r2SCAN run on SiGe7 (R3) finished: density of states within about 0.4 eV of the Fermi level = 0.176 states/eV per atom, highest zone-centre vibration of the computed cell = 351.4 cm⁻¹, energy of mixing from Si and Ge in the Ia-3 structure = 6.836 meV/atom
r2SCAN run on Ti₄NbCo (P4/mmm), +4.5% shear strain between [001] and [100] finished: magnetic moment = 0.1 μB/atom
PBEsol run on MoAlC (P4/nmm) finished: formation energy = 0.1 eV/atom
HISS run on CuAu-ordered copper gallium diselenide finished: calculated smallest direct gap = 1.500 eV [measured: CuGaSe2 (chalcopyrite, I-42d): band gap 1.66 eV]
r2SCANh run on CaCuTeF (P4/nmm), -0.75% biaxial strain in the (001) plane finished: calculated band gap = 2.8 eV
HSE06+D3 run on AsSeCl (P3m1), +3% biaxial strain in the (0001) plane, other dimensions held finished: mean distance to the nearest neighbour = 2.640 Å, shortest distance from Se to its first shell of neighbours = 2.603 Å, longest distance from Se to its first shell of neighbours = 2.603 Å
MVS run on Mg2SeTe (R-3m) finished: hole mass (harmonic mean over directions) = 0.387 m_e
PET-OMat-S (machine-learned potential) run on CdPt₅P (P4/mmm) finished: volume = 16 Å³/atom